Computed values

Formula, System, Theory, Remark, avg. bond length (stretching bonds) [Å]
α-quartz SiO2(0001) with 9.7 geminal silanols per nm², "band of the Si-O stretch of OH bonded to Si (the lower in wavenumber of 2 such; one mode per cell) at the reacting site after the step O-H* + SiMe3(NMe2) → O-SiMe3* + HNMe2, slab model with a cell area of 1.4 nm²", rev-vdW-DF2, the product may have lower forms, 1.629
Si(110) with adsorbed H covering the rest of the surface, "band of the symmetric Si-Cl stretch of Cl bonded to Si (one mode per cell) at the reacting site after the step SiHCl3(g) → SiHCl2* + Cl* (at two bonded surface atoms (bare Ge and bare Ge)), slab model with a cell area of 1.3 nm²", rev-vdW-DF2, the product may have lower forms, 2.069